First-principles data

With PBEsol, we obtain for Co2Cu2Al (I4/mmm, tetragonal) an orbital part of the moment on the most strongly magnetic element of 0.020 μB, a Voigt-Reuss-Hill Poisson ratio ν_VRH of 0.325, an isotropic aggregate VP of 5.917 km s⁻¹, a polycrystalline transverse sound velocity of 3.011 km s⁻¹ and a Debye temperature from elastic constants of 449.7 K.